Computed values

| Crystal | Symmetry | Method | Bulk modulus B [GPa] |
|---|---|---|---|
| Mn4Fe2Ga3 | C2/m | DFT (r2SCAN) | 110 |
| Zr4Rh2N | Fd-3m | DFT (PBEsol) | 181 |
| SrZn3Ga | I-4m2 | DFT (r2SCAN) | 57 |
| NiZrTe2 | Cmce | r2SCAN+rVV10 | 37 |
| Al2(CN2)3 | R-3c | r2SCAN+rVV10 | 114 |
| Ba5Y8Mn4O21 | I4/m | r2SCAN+U | 124 |
| Zn2SiS4 | I-4 | DFT (r2SCAN) | 53 |
| Ti4Zn2O | C2/m | DFT (PBEsol) | 145 |
| Li2GeVO5 | P4/nmm | r2SCAN+rVV10 | 108 |
| Sc2AlN | C2/c | DFT (r2SCAN) | 110 |
| SrPd2As2 | I4/mmm | r2SCAN+rVV10 | 95 |
| Cu2CdSiSe3S | Pmn21 | DFT (r2SCAN) | 69 |